First-principles data

compound	space group	functional	result
Ba₂F₅	Ibam, No. 72	PET-MAD-S 1.6 (machine-learned potential)	shear modulus (Hill average) 21.04 GPa; Young's modulus (Hill average) 56.10 GPa; Poisson's ratio (Hill average) 0.333
Zr₆C₃O₂	C2/m, No. 12	MACE-MPA-0 (machine-learned potential)	shear modulus (Hill average) 99.91 GPa; Young's modulus (Hill average) 253.1 GPa; Poisson's ratio (Hill average) 0.267; longitudinal speed of sound in a polycrystal 6.860 km/s; transverse speed of sound in a polycrystal 3.869 km/s; elastic Debye temperature 532.7 K
SrAgSbSe3	P21/m	PBEsol	shear modulus (Hill average) 21.38 GPa; Young's modulus (Hill average) 54.96 GPa; highest zone-centre vibration of the computed cell 171.9 cm⁻¹; Poisson's ratio (Hill average) 0.285; longitudinal speed of sound in a polycrystal 3.450 km/s; transverse speed of sound in a polycrystal 1.891 km/s
Si5Ge4Sn	C2	PBEsol	shear modulus (Hill average) 51.59 GPa; Young's modulus (Hill average) 126.4 GPa; Poisson's ratio (Hill average) 0.225; Vickers hardness (empirical estimate) 7.790 GPa
CoCuInBi	Pmn2₁, No. 31	PET-OMat-S (machine-learned potential)	shear modulus (Hill average) 26.95 GPa; Young's modulus (Hill average) 72.70 GPa; Poisson's ratio (Hill average) 0.349; longitudinal speed of sound in a polycrystal 3.387 km/s; transverse speed of sound in a polycrystal 1.633 km/s; elastic Debye temperature 207.3 K
Sc₅Ni₄Zn	P4/mmm, No. 123	SevenNet-0 (machine-learned potential)	shear modulus (Hill average) 19.55 GPa; Young's modulus (Hill average) 54.89 GPa; elastic constant C11 124.3 GPa; elastic constant C12 83.77 GPa; elastic constant C13 82.34 GPa; elastic constant C33 112.5 GPa
RuRh₇Pt₄	P3̄m1, No. 164	MACE-MPA-0 (machine-learned potential)	shear modulus (Hill average) 117.6 GPa; Young's modulus (Hill average) 308.1 GPa; elastic constant C11 457.3 GPa; elastic constant C12 190.5 GPa; elastic constant C13 168.6 GPa; elastic constant C33 457.8 GPa
Ag₁₂In₃Au	Fmm2, No. 42	MACE-MPA-0 (machine-learned potential)	shear modulus (Hill average) 22.70 GPa; Young's modulus (Hill average) 61.70 GPa; highest zone-centre vibration of the computed cell 140.0 cm⁻¹; energy of mixing from Ag3In and Ag3Au in the Pmmn structure -0.725 meV/atom; Poisson's ratio (Hill average) 0.359; longitudinal speed of sound in a polycrystal 3.183 km/s
IrGa2O6	Pnnm	MACE-MPA-0 (machine-learned potential)	shear modulus (Hill average) 45.10 GPa; Young's modulus (Hill average) 117.1 GPa; Poisson's ratio (Hill average) 0.298; longitudinal speed of sound in a polycrystal 4.709 km/s; transverse speed of sound in a polycrystal 2.526 km/s; elastic Debye temperature 375.8 K
Cd₂Zn₃HgS₅Te	P1, No. 1	Stillinger-Weber (force field)	shear modulus (Hill average) 31.67 GPa; Young's modulus (Hill average) 82.70 GPa; highest zone-centre vibration of the computed cell 448.3 cm⁻¹; energy of mixing from Cd2Zn4S5Te and Cd2Hg4S5Te in the P3 structure 2.028 meV/atom; Poisson's ratio (Hill average) 0.306; longitudinal speed of sound in a polycrystal 4.611 km/s
Ge7Si3C6	Cm	MACE-MPA-0 (machine-learned potential)	shear modulus (Hill average) 52.59 GPa; Young's modulus (Hill average) 139.5 GPa; Poisson's ratio (Hill average) 0.327; Vickers hardness (empirical estimate) 7.942 GPa
Y₅Sc₃As₇P	R3m, No. 160	PBEsol	shear modulus (Hill average) 54.34 GPa; Young's modulus (Hill average) 134.9 GPa; energy of mixing from Y5Sc3As8 and Y5Sc3P8 in the R-3m structure 4.746 meV/atom; Poisson's ratio (Hill average) 0.241; longitudinal speed of sound in a polycrystal 5.469 km/s; transverse speed of sound in a polycrystal 3.193 km/s